We ran r2SCAN on the (001) surface of FeRuIrGe (P21/m) and found that its electron work function is 4.45 eV.